Formula & Symmetry & System & Theory & Remark & Result \\
\hline
corundum (Al$_2$O$_3$) & - & point defect $\mathrm{Tc_{Al}}$, M$_{tot}$ = 1 μ_B at q = -1, M$_{tot}$ = 0 μ_B at q = -2 & HISS & this method missed its lab check & (-/2-) level relative to the valence band maximum 7.63 eV; (-/2-) level's depth below the conduction band minimum 1.81 eV \\
monoclinic HfO2 & P21/c & F on O's site next to S on O's site, in its lowest form at each charge & r2SCAN & its two charges lie on unlike sites or axes; not checked against measurements & (+/-) level relative to the valence band maximum 4.54 eV; pressure coefficient of ε(+1/-1) − E$_V$ 39 meV/GPa; pressure coefficient of the depth of the (+1/-1) charge transition level below the conduction band edge -34 meV/GPa \\